Simulation summary

Within transition-state theory on rev-vdW-DF2//r2SCAN+rVV10, the reaction O-H* + SnCl4 → O-SnCl3* + HCl on methylated a-SiO2 slab modeling SiOCH, bearing 2.8 Si-CH3 groups and 1.4 OH groups per nm² (1.45 nm² cell, gas at 10 Pa) (remark: this method missed its lab check on sticking probabilities; one patch of a glass that a learned potential made; the slab may have a lower form) is found to have an Arrhenius parameter Ea for the rate constant from the adsorbed state at 250 °C of 0.58 eV, a log10 of the forward rate constant from the adsorbed state (s⁻¹) at 250 °C of 6.9, a log10 kr (reverse reaction, kr in s⁻¹) at 250 °C of 9.5 and a log10 of the fraction of impinging molecules that react at 250 °C of -6.8.